Simulation summary

compound  symmetry  case  method  remark  result  observed
Y<sub>4</sub>AgAl<sub>3</sub>  I4/mmm  -  LDA (VWN)  -  electronic DOS in a window of about ±0.2 eV centered on the Fermi energy 0.636 states/eV per atom  -
Zr<sub>3</sub>MoIr<sub>2</sub>  Cmmm  -  DFT-LDA  doubtful: it includes the strain energy of another functional's geometry  E<sub>form</sub> -0.61 eV/atom  -
Zn<sub>2</sub>InNO<sub>2</sub>  Cmc2<sub>1</sub>  -  r2SCAN-L  -  V/N 13.2 A^3/atom  -
Mg<sub>2</sub>CdSe<sub>3</sub>  Cmc2<sub>1</sub>  -  DFT (r2SCAN)  -  average κ<sub>L</sub> at 300 K 6.045 W m⁻¹ K⁻¹; isotropic average of the lattice thermal conductivity tensor at 300 K in the absence of isotopic disorder 6.246 W m⁻¹ K⁻¹  -
Cd<sub>5</sub>HgS<sub>4</sub>Se<sub>2</sub>  C2  -  HSE06+D3(BJ)  -  E<sub>form</sub> -0.64 eV/atom  -
LaCuSi  P-6m2  -  DFT (PBEsol)  -  electronic DOS in a window of about ±0.2 eV centered on the Fermi energy 0.724 states/eV per atom; average band velocity magnitude at E<sub>F</sub> 2.720 10⁵ m/s; intraband plasma frequency ω<sub>p</sub> (isotropic average) 3.002 eV; in-plane Drude plasma frequency 3.390 eV; Drude ħω_p (c-axis component) 2.016 eV; direction-averaged ρλ 22.69 10⁻¹⁶ Ω m²  -
ScRhCu<sub>4</sub>  F-43m  fixed TiRhCu<sub>4</sub> cell  DFT-LDA  -  electronic DOS in a window of about ±0.2 eV centered on the Fermi energy 0.634 states/eV per atom  -
In<sub>4</sub>AlN<sub>5</sub>  Imm2  uniaxial strain ∥ [010]: -1.2%  DFT (PBEsol)  -  total energy per atom referenced to zero strain 1.135 meV per atom; axial stress under uniaxial loading (tensile positive) -2.122 GPa  -
Ru<sub>2</sub>CoAl<sub>3</sub>  P-3m1  -  DFT (r2SCAN)  -  300 K lattice-scattering resistivity in the basal plane 8.317 μΩ-cm; c-axis electron-phonon resistivity at 300 K 8.748 μΩ-cm; electron-phonon coupling constant λ 0.223; electron MFP at 300 K 12.29 nm  -
CaZrNb2B8  Immm  -  DFT-LDA  doubtful: it includes the strain energy of another functional's geometry  E<sub>form</sub> -0.77 eV/atom  -
HfAlC<sub>2</sub>  P4/mmm  -  DFT (r2SCAN)  -  E<sub>form</sub> -0.21 eV/atom  -
CsTiO6Br  P312  -  DFT (PBEsol)  doubtful  ε(0) 12.3  -
CoPd<sub>7</sub>  Fm-3m  -  hybrid DFT (HSE06)  -  lowest ω<sub>opt</sub>(Γ) (< 0 if imaginary) 86.30 cm-1  -
silver tetrachloroaurate  C2/c  under biaxial strain of -1% in the (001) plane  rVV10  -  calculated E<sub>gap</sub> 0.41 eV  -
PbGaAlO<sub>4</sub>  P4/nbm  -  hybrid DFT (HSE06)  -  V/N 14.8 A^3/atom  -
BaVNiP2  I-4m2  -  TM  -  calculated E<sub>gap</sub> 0.00 eV  -
MgHf<sub>3</sub>O<sub>4</sub>  Pm-3m  fixed MgHf<sub>3</sub>N<sub>4</sub> cell  DFT (PBEsol)  -  calculated E<sub>gap</sub> 0.00 eV  -
AgCuHgSiSe<sub>4</sub>  I-4  -  hybrid DFT (HSE06)  -  calculated E<sub>g</sub>^dir 0.938 eV; harmonic mean of the directional hole effective masses 0.287 m_e  -
Sr6SnPbNF  F-43m  -  DFT (PBEsol)  -  V/N 27.7 A^3/atom  -
diyttrium carbide electride  R-3m  -  SOGGA  -  calculated E<sub>gap</sub> 0.00 eV  band gap 0 eV (metallic, no gap)
TaTiRh<sub>4</sub>Al<sub>6</sub>  I4/mmm  -  MACE-MPA-0 (machine-learned potential)  -  Hill shear modulus 88.07 GPa; polycrystalline Young's modulus (Hill) 227.6 GPa; maximum phonon frequency at Γ (simulation cell) 356.1 cm-1; mixing enthalpy with respect to P4/mmm TiRh<sub>2</sub>Al<sub>3</sub> and P4/mmm TaRh<sub>2</sub>Al<sub>3</sub> 3.139 meV per atom; isotropic Poisson ratio (VRH) 0.292; longitudinal sound velocity v<sub>l</sub> (polycrystalline) 6.258 km s⁻¹  -
Ti<sub>2</sub>Ge<sub>5</sub>C<sub>7</sub>  R3m  -  DFT (PBEsol)  -  V/N 12.2 A^3/atom  -
C  Fd-3m  +3.38% shear strain between [001] and [110]  AIREBO (force field)  -  total energy per atom referenced to zero strain 15.07 meV per atom; shear component of the stress tensor 25.30 GPa  -
Zn<sub>2</sub>GeSiP<sub>4</sub>  I-4  -  DFT (r2SCAN)  -  ε(0) 11.7  -